First-principles data

[ωB97X-D3(BJ)] metathesis reaction AlH(CH₃)₂ + BBr₃ → AlH(CH₃)Br + BBr₂CH₃ in the gas phase: r(Al–Br) for the bond formed in the first product = 2.26 Å, Mayer bond order of the first product's new aluminum–bromine bond = 1.15, net atomic charge of Al in the first product by Hirshfeld partitioning = 0.52 e, newly formed B–C bond distance in product 2 = 1.55 Å, Mayer bond index for the B-C bond formed in the second product = 1.23, Hirshfeld (stockholder) charge on the second product's B atom = 0.14 e
[ωB97X-D3(BJ)] intermediate in the gas-phase ligand metathesis MoBr₄ + AlI₃ → MoBr₃I + AlBrI₂, on the triplet surface, with both reactant-side and product-side bonds: Al-Br internuclear distance for the bond formed in going from reactants to products = 2.34 Å, bond order (Mayer) of the Al–Br bond formed on going from reactants to products = 0.80